Computed values

the aqueous cleavage of the In-O bond of In(OH)2(H2O)-OSn(OH)3 (a cluster model of an oxide of In, Ga, Zn or Sn, such as IGZO or ITO) by water, 3 further explicit waters, in pure water, hydrolysis by r²SCAN-D4/SMD//B3LYP-D4 (remark: this method missed its lab check; the change with temperature is unreliable; the metal has fewer neighbors than in many solids, so may react far more easily than its film; the metal may hold too few waters; ωB97M-V's barriers on metals are below measured ones; forms with a further bridge, which can be much lower, were left out) -> base-10 logarithm of the per-bond Eyring rate (s⁻¹) in neat water at 80 °C 8.2, base-10 logarithm of the per-bond Eyring rate (s⁻¹) in neat water at 160 °C 8.7
HF attack on a Ge(OH)3-OSi(OH)3 cluster representing oxidized SiGe with Ge–O bond rupture in aqueous medium, explicit solvation by 3 further H2O, 1 mol dm⁻³ etchant, by an associative mechanism by ωB97M-V/SMD//B3LYP-D4 (remark: this method missed its lab check) -> gas-phase electronic contribution to the activation free energy at 25 °C -56.1 kJ/mol, continuum solvation contribution to ΔG‡ at 25 °C 15.5 kJ/mol, ZPE correction to the activation free energy at 25 °C 11.4 kJ/mol, thermal enthalpy contribution to ΔG‡ at 25 °C -4.6 kJ/mol, entropic barrier −TΔS‡ at 25 °C 63.9 kJ/mol
hydrogen interstitial (H_i) in amorphous Ga-Zn oxide with Ga:Zn = 1:1, mean over samples, Fermi level at the conduction band minimum, against ½H2 by DFT-HSE06 (remark: a learned potential made the glass; not checked against measurements) -> defect formation energy at the lowest-energy site, q = +1 -0.42 eV, energy of formation at the most favourable site (charge -1, only the hydride included at -1) 0.05 eV
the reaction O2* → 2 O* on Al/Co-terminated CoAl(110) by r²SCAN+rVV10//rev-vdW-DF2 (remark: not checked against measurements; the slab's lower magnetic state isn't used) -> ΔE_rxn (species adsorbed separately) -4.48 eV
amorphous Al2O3 with 7.2 OH/nm², reaction [C8H17S]* + Mo(CO)6 → [C8H17S]Mo(CO)5* + CO at a full inhibitor layer of 1-octanethiol (bound by OctSH + OH* → C8H17S* + H2O; 4.5 per nm²), in-plane cell area 1.11 nm² by HSE06-D3(BJ)//r²SCAN+rVV10 (remark: not checked against measurements; a higher saddle may lie on the way; an unconfirmed saddle; one patch of a glass that a learned potential made; the slab has a lower form) -> TS energy relative to separated reactants 2.15 eV, activation energy from the adsorbed state 2.59 eV
low-density non-crystalline InGaZnO4 (mass density 5.53 g/cm³), In atom (bonded to 5 O and 1 H; to 6 O without the defect; 2.00 Å from the defect) at interstitial H (charge -1; as H on metal; nearest metals In at 2.0 Å, In at 2.0 Å, Zn at 2.4 Å, Zn at 2.9 Å and In at 3.1 Å) by DFT-r2SCAN (remark: such values missed their lab check, which had only other elements; a learned potential made the glass; usually not the lowest form at this charge) -> ¹¹⁵In NMR quadrupolar coupling parameter C_Q -199 MHz, quadrupole asymmetry parameter η 0.46
B on Ta's site in amorphous TaN, mean over sites by PBEsol on r²SCAN geometries (remark: not checked against measurements; a learned potential made the glass) -> substitution energy with bulk B and bulk Ta as reference states 1.85 eV
non-crystalline In–Ga–Zn oxide with [In]:[Ga]:[Zn] = 5:1:6, O atom (neighbours Zn at 1.98 Å (which has 4 O), Zn at 2.00 Å (4 O), In at 2.14 Å (4 O), In at 2.23 Å (6 O); 3.18 Å from the defect) at an O vacancy (charge +1; the missing O was bonded to 2 In and 2 Zn; nearest metals In at 1.7 Å, In at 2.1 Å, Zn at 2.4 Å, Zn at 2.7 Å and Zn at 2.9 Å) by LAK on r²SCAN geometries (remark: not checked against measurements; a learned potential made the glass; it may ionize in a larger cell; this form is never the stable one in HSE06) -> isotropic hyperfine interaction constant of the ¹⁷O nucleus -50.1 MHz, ¹⁷O hyperfine coupling A_xx (smallest-magnitude principal value) -38.7 MHz, ¹⁷O hyperfine principal value (intermediate in magnitude) -38.8 MHz, largest-magnitude principal value of the ¹⁷O hyperfine tensor -72.9 MHz
gas-phase reaction PBr3 + NH3 → PBr2(NH2) + HBr by transition-state theory on CCSD(T)//PBE0-D3(BJ) (remark: not checked against measurements; the barrier from the reactants' complex may be much higher) -> lg(k′/s⁻¹) at 200 °C and 100 Pa coreactant partial pressure, pseudo-first-order -0.7, lg(k′/s⁻¹) at 300 °C and 100 Pa coreactant partial pressure, pseudo-first-order -0.1, lg(k′/s⁻¹) at 400 °C and 100 Pa coreactant partial pressure, pseudo-first-order 0.3
gas-phase ion-pair formation e⁻ + disilazane → SiH3NHSiH2⁺ + H⁻ + e⁻ by B2GP-PLYP-D3(BJ)//ωB97X-D3(BJ) (remark: not checked against measurements) -> thermodynamic threshold (T = 0 K) 9.81 eV
orthorhombic titanium monosilicide(201) surface [Pnma], outer planes as cut: Ti/Ti/TiSi/Si at depths of 0.0/0.1/0.7/1.3 Å, axes: 6.5 × 3.6 × 5.0 Å by r²SCAN+rVV10//rev-vdW-DF2 (remark: not checked against measurements) -> vacuum work function 3.46 eV
Si0.5Ge0.5(100)-(2×1), with one F on each dimer atom, etch step (*Ge)(*GeF)(*Si)SiF → the surface without it + SiF2(g) (SiF2 leaving, with its neighbour's F), at a site where one Si atom starts bonded to F at 1.59, Si at 2.36, Ge at 2.39, Ge at 2.47 Å, 1.22 nm² cell by rev-vdW-DF2//r²SCAN+rVV10 (remark: r2SCAN+rVV10 missed its lab check on desorption; for the first to leave a perfect terrace; one random arrangement of the alloy; other bonds change too) -> ΔE_rxn (to separated products) 2.23 eV